Calculated properties

## bare Ru(0001) versus amorphous Si3N4 with 4.3 F and 4.3 NH per nm², initial uptake of tricarbonyl(trimethylenemethane)ruthenium after the inhibitor (dimethylamino)trimethylsilane (100 Pa; a full layer wherever it stays), precursor partial pressure 10 Pa
transition-state theory on rev-vdW-DF2//r2SCAN+rVV10 (no better than guessing on published processes) results
remark: this method missed its lab check on sticking probabilities; first steps on ideal surfaces, not a film's selectivity; one patch of a glass that a learned potential made; the slab has a lower form; this approach missed its lab check on selectivity; uptake on Ru(0001) is rough; uptake on fluorinated Si3N4 may be too low
log10 of the uptake rate on Ru(0001) over that on fluorinated Si3N4 (150 °C): -3.0